Task: estimate the DFT (LDA) result for Ga₂AlP₃ (P3m1, No. 156).
Answer: calculated band gap 1.51 eV

Q: What does TPSS give for the (101̄1) surface plane of Te-I (8.4 Å thin film)?
A: The work function φ is 5.23 eV.
When Te (A8, P3121) is measured, the work function is 4.76 eV (photoelectric).

Q: What does DFT (r2SCAN) give for the (1 0 0) surface plane of CoNi₂Si₆ (Immm, No. 71) (5.7 Å thin film)?
A: The work function φ is 4.97 eV.

Task: estimate the DFT (LDA) result for Al₁₃Ge₂P₁₂As₃ (Cm, No. 8) (closely spaced dopants) (remark: doubtful: it includes the strain energy of another functional's geometry).
Answer: pair interaction energy (negative = attractive) 0.004 eV

Q: What does DFT (PBE) give for Ni₈Mg₃MnSn₄ (Pm3̄m, No. 221)?
A: The density of states within about 0.4 eV of the Fermi energy is 0.562 states/eV per atom, the near-E_F spin polarization is -9.67 %, the largest single-site spin moment (m_max) is 3.511 μB and the enthalpy of mixing ΔH_mix from the Fm3̄m end members Ni₂MnSn and Ni₂MgSn is -0.324 meV per atom.

Task: estimate the DFT (LDA) result for a neutral silicon vacancy (VSi) in ordered TiSi₀.₅Ge₀.₅ (P2/m, No. 10) (+1.5% biaxial epitaxial strain on (001) (ordered-phase indexing), 24-atom simulation cell, elemental phases as reference) (remark: doubtful: it includes the strain energy of another functional's geometry).
Answer: formation energy E_f 2.35 eV

Q: What does HSE06@PBE give for P substituting for O (site 2 of 3) in CO2 (Ima2) (6.25% P) (remark: doubtful)?
A: The calculated widest band gap in the vicinity of the Fermi level is 2.625 eV.

Q: What does rev-vdW-DF2 give for a sheet of alpha-SnO (P4/nmm) (4 layers)?
A: The cleaving energy is 0.42 J m-2.

Q: What does DFT (PBE) give for ordered Cs₀.₂₅K₀.₇₅Cl (R3̄m, No. 166)?
A: The enthalpy of formation is -2.00 eV/atom.

Q: What does PBE+D3(BJ) give for a sheet of WMoS2Se2 (Pm) (2 layers) (remark: doubtful)?
A: The electron affinity (EA) is 3.50 eV.

Q: What does DFT (PBEsol) give for ordered K₂Sn₀.₇₅Si₀.₂₅O₃ (Pm, No. 6)?
A: The Sn–neighbour distance averaged over the 5 closest atoms is 2.044 Å and the Si–neighbour distance averaged over the 5 closest atoms is 1.789 Å.

Q: What does HSE06@PBE give for the (112̄0) surface plane of ordered MgS₀.₅Se₀.₅ (P3m1, No. 156) (6.2 Å thin film)?
A: The electron affinity (EA) is 2.89 eV.

Q: What does PBE+D3(BJ) give for the (100) surface of GaAl4Sb5 (Imm2) (8.7 Å film) (remark: doubtful: it includes the strain energy of another functional's geometry)?
A: The surface energy γ is 0.77 J m-2.

Task: estimate the PET-MAD-S 1.6+D3(BJ) (machine-learned potential) result for ordered Hf₀.₅Zr₀.₅Br₂Cl₂ (P2, No. 3).
Answer: enthalpy of formation -1.99 eV/atom

Task: estimate the DFT (PBEsol) result for a neutral interstitial hydrogen atom (Hᵢ) in AuCrS₂ (R3̄m, No. 166) (32-site supercell, all Δμ = 0 relative to the elemental phases).
Answer: formation energy E_f 0.44 eV

Q: What does DFT (PBEsol) give for the (11-20) surface of SnSi2Ge3 (P3m1) (6.1 Å film, hydrogen-capped)?
A: The ionization energy is 4.67 eV.